Simulation summary

PtCd2Zn intermetallic in P4/mmm, tetragonal; PBEsol; D(E) averaged from about 0.4 eV below to about 0.4 eV above EF 0.348 states/eV per atom
platinum lead oxide (Pt2PbO4) in P-1, triclinic, nitrogen dopant on an oxygen site (site 4 of 4), 12.5% N-doped; PBEsol; D(E) averaged from about 0.4 eV below to about 0.4 eV above EF 0.343 states/eV per atom
niobium selenide (NbSe2) in P6_3/mmc, hexagonal, neutral native niobium interstitial, simulation box of 36 atoms; PBE+D3(BJ); D(E) averaged from about 0.4 eV below to about 0.4 eV above EF 0.567 states/eV per atom
Ag2CuAl3 intermetallic in P3m1, trigonal, indium dopant on an aluminum site (next to 3 Ag and 9 Al), substitution level 1/12; PBE; D(E) averaged from about 0.4 eV below to about 0.4 eV above EF 0.315 states/eV per atom
CuAl7 intermetallic in C2/m, monoclinic; vdW-DF-cx; D(E) averaged from about 0.4 eV below to about 0.4 eV above EF 0.370 states/eV per atom
ZrTiN2 in P-6m2, Hf substituting for Ti, 25% Hf; PBE; D(E) averaged from about 0.4 eV below to about 0.4 eV above EF 0.300 states/eV per atom
D03 Mg3Pr; SCAN (remark: not the ground state; doubtful); D(E) averaged from about 0.4 eV below to about 0.4 eV above EF 1.443 states/eV per atom; spin polarization around the Fermi energy 69.84 %
GeSiCSn in P3m1, neutral Sn-on-Ge antisite, 36-atom cell; PBEsol; D(E) averaged from about 0.4 eV below to about 0.4 eV above EF 0.118 states/eV per atom
molybdenum niobium sulfide (Mo3NbS8) in P-6m2, hexagonal, phosphorus dopant on a sulfur site (site 4 of 4), 12.5% P-doped; PBE+D3(BJ) (remark: doubtful); D(E) averaged from about 0.4 eV below to about 0.4 eV above EF 0.394 states/eV per atom
Nb3B2 in P4/mbm, C substituting for B, 1 in 12; LDA; D(E) averaged from about 0.4 eV below to about 0.4 eV above EF 0.300 states/eV per atom
CoPtPdNi intermetallic in Pmmm, orthorhombic, aluminum dopant on a nickel site, 12.5% Al-doped; PBE; D(E) averaged from about 0.4 eV below to about 0.4 eV above EF 1.337 states/eV per atom; spin polarization around the Fermi energy -65.20 %; net spin magnetisation per cell 26.68 μB; maximum spin magnetic moment on a single atom 2.025 μB
RhPt intermetallic in R-3m, rhombohedral, neutral antisite rhodium on the platinum sublattice, simulation box of 32 atoms; r²SCAN; D(E) averaged from about 0.4 eV below to about 0.4 eV above EF 1.512 states/eV per atom
TiWBSe in P-6m2, neutral W vacancy, 32-atom cell; PBEsol; D(E) averaged from about 0.4 eV below to about 0.4 eV above EF 0.353 states/eV per atom
hafnium zirconium nitride (HfZr5N6) in C2/m, monoclinic, fluorine dopant on a nitrogen site (next to 2 Hf and 4 Zr), 8.33% F-doped; r2SCAN+SOC; D(E) averaged from about 0.4 eV below to about 0.4 eV above EF 0.320 states/eV per atom
TaWN2 in Pmm2; rSCAN; D(E) averaged from about 0.4 eV below to about 0.4 eV above EF 0.373 states/eV per atom
molybdenum tungsten telluride (MoW3Te8) in Pm, monoclinic, neutral tellurium-site vacancy (site 4 of 8), simulation box of 24 atoms; optB88-vdW; D(E) averaged from about 0.4 eV below to about 0.4 eV above EF 0.392 states/eV per atom
Co in Fm-3m, neutral C interstitial, 27-atom cell; revPBE; D(E) averaged from about 0.4 eV below to about 0.4 eV above EF 1.096 states/eV per atom; spin polarization around the Fermi energy -55.67 %; net spin magnetisation per cell 39.53 μB; maximum spin magnetic moment on a single atom 1.707 μB
Au2Mg in I4/mmm, Zn substituting for Mg, 20% Zn; WC; D(E) averaged from about 0.4 eV below to about 0.4 eV above EF 0.291 states/eV per atom
Cu2NI in I-4m2, neutral Cu vacancy, 36-atom cell; PBE+D3(BJ); D(E) averaged from about 0.4 eV below to about 0.4 eV above EF 0.615 states/eV per atom
molybdenum nitride (MoN) in P6_3/mmc, hexagonal; RPBE; D(E) averaged from about 0.4 eV below to about 0.4 eV above EF 0.393 states/eV per atom
BaLaCuBO5 in P4bm, tetragonal; r²SCAN; D(E) averaged from about 0.4 eV below to about 0.4 eV above EF 0.098 states/eV per atom
Nb3CN2 in P-6m2, hexagonal; AM05; D(E) averaged from about 0.4 eV below to about 0.4 eV above EF 0.390 states/eV per atom
TiTaRu2 in P4/mmm; PBEsol (remark: doubtful); D(E) averaged from about 0.4 eV below to about 0.4 eV above EF 0.730 states/eV per atom
Li in P-3m1, trigonal, substitutional silver dopant, substitution level 1/72; r²SCAN; D(E) averaged from about 0.4 eV below to about 0.4 eV above EF 0.424 states/eV per atom
Ru in Fm-3m; RPBE; D(E) averaged from about 0.4 eV below to about 0.4 eV above EF 1.058 states/eV per atom
iridium tin oxide (Ir3SnO8) in P2/m, monoclinic, neutral nitrogen interstitial, simulation box of 24 atoms; r²SCAN; D(E) averaged from about 0.4 eV below to about 0.4 eV above EF 0.346 states/eV per atom
Ba3N in P63/mcm; BLYP; D(E) averaged from about 0.4 eV below to about 0.4 eV above EF 0.661 states/eV per atom
HfMnCoNi intermetallic in F-43m, cubic, iron dopant on a cobalt site, 25% Fe-doped; LDA; D(E) averaged from about 0.4 eV below to about 0.4 eV above EF 0.912 states/eV per atom; spin polarization around the Fermi energy -18.30 %; net spin magnetisation per cell 15.98 μB; maximum spin magnetic moment on a single atom 2.908 μB
Cr4GaAlC2 in P-6m2; LAK; D(E) averaged from about 0.4 eV below to about 0.4 eV above EF 0.680 states/eV per atom
W3Ge2Si4 in I4/mmm, tetragonal, neutral silicon-site vacancy (next to 4 Ge, 1 Si and 5 W), simulation box of 36 atoms; r²SCAN; D(E) averaged from about 0.4 eV below to about 0.4 eV above EF 0.274 states/eV per atom
Ti3HfCN3 in R3m, rhombohedral, neutral hafnium-site vacancy, 32-atom supercell at +4.5% (0001) epitaxial strain; vdW-DF-cx; D(E) averaged from about 0.4 eV below to about 0.4 eV above EF 0.317 states/eV per atom
Li4Fe4S4Te3Se in P3m1, trigonal; PBEsol; D(E) averaged from about 0.4 eV below to about 0.4 eV above EF 0.633 states/eV per atom